DFT results

amorphous oxide of In and Zn in the atomic ratio 1:2, O atom (bonded to 1 In and 2 Zn at 1.98 to 2.07 Å), defect-free quenched configuration #4
functional: LAK on r2SCAN geometries
remark: such values missed their lab check; a learned potential made the glass
oxygen-17 quadrupolar coupling C_Q: 3.36 MHz

zinc blende CdTe, substitutional ruthenium impurity at the cadmium site, total spin moment of 0 μB in the +2 charge state and 1 μB in the +1 charge state
functional: HISS
remark: such barriers missed their lab check, and real ones can be far lower
Marcus barrier for electron capture in charge state +2: 1.38 eV
classical barrier for hole capture at charge state +1 (configuration-coordinate diagram): 0.04 eV
Marcus barrier for valence-band hole capture by the +1 charge state: 0.04 eV

reaction AlCl3* → AlCl2* + Cl* on Al-terminated θ-CuAl2(001) precovered with 3.8 (Cp) per nm², A = 1.83 nm²
functional: harmonic transition-state theory on rev-vdW-DF2
remark: this method missed its lab check on clean surfaces' barriers; the surface itself rearranges; the layer rearranges into a higher form than its reference, and a lower one may exist; the search may have missed a lower arrangement of the layer; only an estimate, as no saddle converged; may be too fast, as any rise to the separated fragments isn't counted
log₁₀ of the forward rate constant k$_{f}$ (s⁻¹) at 200 °C: -3.3
log₁₀ of the forward rate constant k$_{f}$ (s⁻¹) at 300 °C: -0.7
log₁₀ of the forward rate constant k$_{f}$ (s⁻¹) at 400 °C: 1.1

ordered ZnSe$_{0.25}$S$_{0.75}$ (P-43m, No. 215), interstitial magnesium atom, alloy with an ordered atomic arrangement
functional: r2SCAN with HSE06 band edges
remark: a lower state may be missing; the guest may have taken a host atom's site; such peaks were too low in GaN
free-to-bound emission peak (radiative hole capture, initial q = 0): 1.92 eV

bare Ir(111), ordered monolayer of the carboxylic acid C7H5F9O2 (R-COOH → RCOO* + ½ H2, R = 1H,1H,2H,2H-perfluorohexyl), 3.14 molecules per nm², 2 per cell
functional: r2SCAN+rVV10 on rev-vdW-DF2 geometries
remark: not checked against measurements
surface work function prior to functionalisation: 5.65 eV

an adlayer of NH3 on Rh(100), 1.16 nm² cell
functional: rev-vdW-DF2
surface work function at 0.9 adsorbates/nm²: 4.55 eV
mean net charge per adsorbate from Bader analysis, coverage 0.9 per nm²: 0.18 e
surface work function at 3.4 adsorbates/nm²: 2.92 eV
mean net charge per adsorbate from Bader analysis, coverage 3.4 per nm²: 0.12 e
surface work function at 5.2 adsorbates/nm²: 2.47 eV
mean net charge per adsorbate from Bader analysis, coverage 5.2 per nm²: 0.06 e

AlN(10-10), with one NH2 on each top Al and one H on each top N, band of the Al-N stretch of NH2 bonded to Al (mixed with the motion of the slab's own bonds; the lower in wavenumber of 2 such; 5 modes per cell) at the reacting site before the step N-H* + MoO2Cl2 → N-MoO2Cl* + HCl, 0.9 nm² cell
functional: rev-vdW-DF2
average interatomic distance in the bonds that stretch: 1.844 Å

Ti$_{2}$AlC (P6$_{3}$/mmc, No. 194), substitutional antimony impurity at the titanium site
functional: r²SCAN
net Bader charge of antimony: -0.10 e
Sb site moment, m(Sb): 0 Bohr magnetons
relaxation volume: 3.8 Å^3
minimum Sb-C distance: 2.40 Å
minimum Sb-Al distance: 2.89 Å
minimum Sb-Ti distance: 3.08 Å

OH-terminated α-cristobalite SiO$_{2}$(101) with 4.9 OH nm⁻² as single silanols, reaction O-Ge(OEt)3* + Se(SiMe3)2 → O-Ge(OEt)2(Se(SiMe3))* + SiMe3(OEt) (ligand swap with a co-reactant; following O-H* + Ge(OEt)4 → O-Ge(OEt)3* + EtOH; the grafted Ge is bonded to one O of the surface), simulation cell of area 1.63 nm²
functional: rev-vdW-DF2//r2SCAN+rVV10
remark: not checked against measurements
E$_{a}$ (from the adsorbed state): 1.12 eV
energy of the transition state with respect to the infinitely separated reactants: 0.44 eV
reverse activation barrier E$_{a}$,r with respect to the adsorbed products: 1.48 eV
effective activation barrier E$_{eff}$ (maximum height of any state above any preceding state, desorption included): 1.12 eV

reaction SiHCl$_{3}$* → SiHCl$_{2}$* + Cl* on Si-terminated IrSi(011) (axes b < a < c) precovered with 7.6 Si per nm², A = 1.57 nm²
functional: harmonic transition-state theory on rev-vdW-DF2
remark: this method missed its lab check on clean surfaces' barriers; the surface itself rearranges; a pose with a barely broken bond is lower; an adsorbed state may be short-lived; the saddle is mainly another motion than the bond's breaking
log10 of the reverse rate coefficient in s⁻¹ per surface site at 300 °C, for unit coverages of the reacting species: 0.7

the aqueous cleavage of the Sn-O bond of Sn(OH)3-OSi(OH)3 (a cluster model of a silicate of Sn) by F⁻, 3 further explicit waters, etchant at 1 mol/L, a path on which the metal first binds the new group
functional: ωB97M-V/SMD//B3LYP-D4
remark: this method missed its lab check; includes the metal's uptake of water; the metal may hold too few waters; forms with a further bridge, which can be much lower, were left out
product-complex free energy at 25 °C, referenced to the free reactants: -57.0 kJ/mol

ZrSiO$_{4}$ (I4$_{1}$/amd, No. 141), defect pair of an interstitial hydrogen atom and an interstitial hydrogen atom, charge -1, spin 1/2, about C1 symmetry, nucleus: Si with 4 O at 1.61 to 1.64 Å, 3.69 Å from the atom with the most spin
functional: r2SCAN on HSE06 geometries
remark: this charge is never the stable one; the isotropic part lacks core polarization
A$_{iso}$(²⁹Si): -2.25 MHz
²⁹Si dipolar hyperfine coupling T (A∥ = a$_{iso}$ + 2T): -0.59 MHz

monolayer Sn$_{2}$STe in the SnS structure, Sn and S on top, Sn and Te at the bottom, with the polar displacement turned along the zigzag axis, on the polar form's lattice
functional: DFT-LDA
remark: not checked against measurements; the gap closes away from the polar form, so it's sensitive to the k-mesh
total energy minus that of the polar form: 53.26 meV per 4-atom cell

diffusion of the pair of substitutional Sb and a vacancy on Si sites along the coincidence interface of tetragonal MoSi2(110) with Ti-terminated TiN(111), surface cell ratio 4:9, misorientation 0.1°, ε1 = 0.9% and ε2 = 0.6% in TiN
functional: GGA-PBEsol
remark: the same calculation in r2SCAN missed its lab check; an idealized interface
migration energy barrier in the [-111] direction: 2.55 eV
E$_{m}$ in the plane, perpendicular to [-111]: 2.55 eV
lowest-direction migration energy relative to bulk: 1.57 eV
migration barrier in the easiest direction minus the bulk's, plus the segregation energy: 0.27 eV

wurtzite AlN with As on 2.08% of the anion sites, stress-free, Al48N47As cell, lowest unconstrained path found for polarization reversal in 48 formula units
functional: GGA-PBEsol
remark: not checked against measurements
ferroelectric switching energy barrier: 86.6 meV per formula unit

Ni$_{2}$Si (Pnma, No. 62), interstitial molybdenum atom
functional: RPBE on r2SCAN geometries
remark: not checked against measurements; it pushes an atom of Ni off its site
dissolution energy of Mo, referenced to bulk Mo: 3.37 eV

added hydrogen atom in amorphous Ta$_{50}$Si$_{20}$N$_{30}$, single configuration, highest saddle point along the easiest infinite (percolating) pathway, Si/Ta/Ta neighbours at 1.88/1.91/2.35 Å, no zero-point correction
functional: RPBE on rescaled r2SCAN geometries
remark: not checked against measurements; for H in metallic glasses such barriers are mostly above the measured ones; a learned potential made the glass
permeation activation energy (per atom, referenced to gas-phase H$_{2}$): 0.93 eV
activation energy for diffusion: 0.89 eV

the reaction Ru(chd)(CO)3* → Ru(chd)(CO)2* + CO* on Ru(0001) precovered with 3.8 CO per nm², 1.59 nm² cell, chd: 1,3-cyclohexadiene
functional: r2SCAN+rVV10//rev-vdW-DF2
remark: the same calculation in rev-vdW-DF2 missed its lab check on clean surfaces' barriers
activation energy (E$_{a}$) relative to the adsorbed reactant state: 0.16 eV
apparent activation energy relative to the gas-phase reactant: -4.27 eV
E$_{TS}$(covered) − E$_{TS}$(clean), both relative to the gas phase: -0.11 eV

CH$_{3}$CH$_{2}$CH$_{2}$CH$_{3}$(ads) → CH$_{3}$CH$_{2}$CH$_{2}$CH$_{2}$(ads) + H(ads) on CoSi$_{2}$(110) with mixed Co/Si termination
functional: harmonic transition-state theory on RPBE//rev-vdW-DF2
log10 of the reverse rate coefficient in s⁻¹ per surface site at 300 °C, for unit coverages of the reacting species: 6.0
log10 of the reactive sticking probability at 300 °C: -15.2

amorphous SiO2 on amorphous InGaZnO4 (model 2), Si atom (bonded to 4 O at 1.60 to 1.80 Å; 3.3 Å from the defect's centre; 1.6 Å into the amorphous SiO2 from the interface) at an O vacancy with added H (charge +3; 0.3 Å into the amorphous InGaZnO4 from the interface) in a stack
functional: PBEsol ΔSCF on HSE06 geometries
remark: atoms' shifts narrowly missed their lab check; one small model of the interface; includes a wider rearrangement of the stack; atoms move off their sites; the passivant doesn't stay bonded at the defect; the frozen core made Si's shifts 12% too large in test molecules
Si 2p BE shift (reference: mean peak position inside the amorphous SiO$_{2}$, defect absent): 0.87 eV
initial-state part of ΔE$_{B}$(Si 2p) w.r.t. the mean E$_{B}$ of interior sites in amorphous SiO$_{2}$ with the defect absent: 1.17 eV
final-state contribution to the Si 2p core-level shift relative to the mean line inside defect-free amorphous SiO$_{2}$: -0.30 eV

ordered Hf$_{0.5}$Zr$_{0.5}$O$_{2}$ (Pc, No. 7), defect pair of a substitutional aluminum impurity at the hafnium site and a substitutional carbon impurity at the oxygen site, polar orthorhombic phase, Hf and Zr in alternate (001) planes, charge 0, spin 1/2, on the O site with 2 Hf and 1 Zr at a mean 2.11 Å, about C1 symmetry, nucleus: Zr with 7 O at 2.09 to 2.26 Å, 3.15 Å from the atom with the most spin
functional: HSE
remark: the isotropic part is numerically unsure by about 3 MHz; the isotropic part lacks core polarization
a$_{iso}$(⁹¹Zr): -13.0 MHz

zinc blende Si$_{0.5}$Ge$_{0.5}$, substitutional manganese impurity at the silicon site, an ordered alloy, charge +1, spin 1, about Td symmetry, nucleus: Si with 4 Ge at 2.40 Å, 5.55 Å from the atom with the most spin, mean of 6 alike
functional: PBEsol on HSE06 geometries
remark: may be spin-contaminated; the isotropic part lacks core polarization
A$_{iso}$(²⁹Si): -0.46 MHz
²⁹Si dipolar hyperfine coupling T (A∥ = a$_{iso}$ + 2T): -0.23 MHz

a-In–Ga–Zn–O with cation ratio In:Ga:Zn = 1:4:1, Ga atom (bonded to 6 O at 1.88 to 2.04 Å), defect-free quenched configuration #3
functional: r2SCAN with semicore states
remark: such values missed their lab check; a learned potential made the glass; the sign means little, as η is near 1
gallium-71 quadrupolar coupling C_Q: -11.2 MHz

beta-Ga$_{2}$O$_{3}$ (C2/m, No. 12), defect pair of a substitutional iron impurity at the gallium site and a substitutional zinc impurity at the gallium site, charge 0, spin 2, on the Ga site with 4 O at a mean 1.84 Å and the Ga site with 6 O at a mean 2.00 Å, about C1 symmetry, nucleus: Zn with 4 O at 1.90 to 2.03 Å, part of the defect, 3.37 Å from the atom with the most spin
functional: PBEsol on HSE06 geometries
remark: the isotropic part lacks core polarization
isotropic hyperfine coupling constant of ⁶⁷Zn: 0.78 MHz
⁶⁷Zn dipolar hyperfine coupling T (A∥ = a$_{iso}$ + 2T): 0.58 MHz